At the DFT (PBE) level, fcc Pt shows a second-order elastic constant C44 of 63.41 GPa, a Poisson's ratio νH in the Hill approximation of 0.398, a longitudinal wave velocity of the polycrystalline aggregate of 3.940 km/s, a vt (polycrystal) of 1.620 km/s and an elastic-constant Debye temperature TD of 218.4 K. Measurements on Pt (Fm-3m) find a C44 of 76.5 GPa (fcc), a Poisson's ratio of 0.377 (293 K), a longitudinal speed of sound of 4.131 km/s (298 K, quasi-isotropic), a transverse speed of sound of 1.67 km/s (polycrystal, 293 K) and a Debye temperature of 240 K (calorimetric, low-temperature limit).

According to mBJ, Ge2N2O (Cmc21) has an electron effective mass of 0.38 m_e.

According to DFT (PBE), TaVCSi (R3m) has an average volume per atom of 13.0 Å³ per atom.

At the DFT (PBEsol) level, WPO5 (Pnma) shows a maximum first-shell W–neighbour separation r_max of 2.009 Å.

According to HSE06@PBE, GeSi3O8 (P3m1) has a computed direct band gap of 6.656 eV.

At the revPBE level, TiPdSi (F222) shows a formation energy from the elements of -0.42 eV per atom.

According to DFT (r2SCAN), VCoSi (F-43m) (remark: doubtful) has a direction-averaged hole mass mh (harmonic mean) of 0.748 m_e.

According to DFT (PBEsol), InGa3Al2N6 (Cm) (-1% uniaxial strain along [100]) has an electron effective mass of 0.19 m_e.

At the DFT (PBEsol) level, CuSn4 (Ccce) (-3% [010] uniaxial strain, lateral dimensions fixed) shows a mean nearest-neighbour (NN) spacing of 2.726 Å, a minimum distance from Sn to its nearest neighbors of 2.726 Å and a maximum first-shell Sn–neighbour separation r_max of 3.298 Å.

According to DFT (r2SCAN), tetragonal PdS has a computed direct band gap of 0.272 eV. In experiments on it, the band gap is 1.6 eV (approximate, n-type).

According to AM05, HfNb3N4 (R-3m) (at 4 GPa) has a density of states within about 0.2 eV of the Fermi energy of 0.389 states/eV per atom.

According to r²SCAN+D3(BJ), CuGaO2 (I4mm) has a computed VBM–CBM gap of 0.00 eV. In the lab, CuGaO2 (delafossite) shows an optical gap of 3.6 eV (direct absorption edge).

According to DFT (PBEsol), In2BAs3 (Imm2) has a density of states within about 0.2 eV of the Fermi energy of 0.032 states/eV per atom.

According to DFT (PBE), NaZnP (P4/nmm) has a formation energy from the elements of -0.44 eV per atom.

At the MACE-MPA-0 (machine-learned potential) level, CdZnSSe (Pmm2) ((100)-plane biaxial strain: +0.75%) shows a wavenumber of the lowest-lying optical phonon at the Brillouin zone centre (negative if imaginary) of 57.79 cm^-1.

According to DFT (r2SCAN), Li2GaAlO4 (C2/m) (+2% biaxial strain in the (001) plane) has an elastic strain energy of 5.788 meV per atom and an average of the two in-plane principal stresses (tension taken as positive) of 5.386 GPa.

At the SevenNet-0 (machine-learned potential) level, Mg2Zn3O5 (R3m) (remark: without LO-TO splitting) shows an ω_max(Γ) of 591 cm^-1.

According to AM05, Be2SnSiN4 (Ama2) has a computed VBM–CBM gap of 2.23 eV.

At the PET-OMat-S (machine-learned potential) level, FeMg3S8 (R-3) ((11-20)-plane biaxial strain: -1.5%) shows an average volume per atom of 17.1 Å³ per atom.

At the DFT (PBE) level, NaSnClBr2 (P4/mmm) shows an average volume per atom of 37.7 Å³ per atom.

According to DFT (PBE), ErVO4 (I-4m2) (lattice fixed to that of ErNbO4) has a net magnetization of 0.50 μB per atom.

At the AM05 level, CuIn2 (Fm-3m) (lattice fixed to that of AuIn2) shows a wavenumber of the lowest-lying optical phonon at the Brillouin zone centre (negative if imaginary) of 96.08 cm^-1.

At the MACE-MPA-0 (machine-learned potential) level, monoclinic Li2ZrO3 (C2/c) shows an average volume per atom of 10.5 Å³ per atom.

According to PBE+D3(BJ), a two-dimensional crystal of Ge2SiP3 (biaxial in-plane strain ε = +4.5%) has a computed VBM–CBM gap of 1.19 eV.